{"compound": "cubic Cu₂₃Lu₆", "space_group": "Fm3̄m, cubic", "method": "r²SCAN", "reflectance (450 nm) [%]": 57, "reflectance (550 nm) [%]": 62, "reflectance (633 nm) [%]": 65, "reflectance (650 nm) [%]": 68}
{"compound": "orthorhombic Zn₂ZrGe₂", "space_group": "Cmcm, orthorhombic", "method": "r²SCAN", "reflectance (450 nm) [%]": 59, "reflectance (550 nm) [%]": 60, "reflectance (633 nm) [%]": 59, "reflectance (650 nm) [%]": 59}
{"compound": "tetragonal GaAg₂GeSe₄", "space_group": "I4̄, tetragonal", "method": "r²SCAN+rVV10", "reflectance (450 nm) [%]": 32, "reflectance (550 nm) [%]": 30, "reflectance (633 nm) [%]": 25, "reflectance (650 nm) [%]": 24}
{"compound": "Mg3Ga3Al", "space_group": "C2/m", "method": "r²SCAN", "reflectance (450 nm) [%]": 75, "reflectance (550 nm) [%]": 69, "reflectance (633 nm) [%]": 62, "reflectance (650 nm) [%]": 61}